| Compound | Case | Functional | ¹⁷O A-tensor eigenvalue of smallest magnitude [MHz] | ¹⁷O principal hyperfine coupling constant (middle by magnitude) [MHz] | Largest-magnitude principal value of the ¹⁷O hyperfine tensor [MHz] | Core-polarization contribution to the ¹⁷O isotropic hyperfine coupling constant [MHz] |
|---|---|---|---|---|---|---|
| m-hafnium dioxide | Sc-Cu pair (Sc_Hf–Cu_i), charge +1, spin 1/2, about C1 symmetry, nucleus: O with 1 Cu at 1.91 Å, 2 Hf at 2.11 to 2.18 Å and 1 Sc at 2.21 Å, 1.91 Å from the atom with the most spin | HSE | -26.0 | -26.3 | -73.0 | 12.3 |
| corundum (aluminium oxide) | C-Si pair (CO–SiAl), charge +2, spin 1/2, about C1 symmetry, nucleus: O with 3 Al at 1.88 to 2.00 Å and 1 Si at 1.92 Å, 2.75 Å from the atom with the most spin | HSE | -7.20 | -7.29 | -17.6 | 2.38 |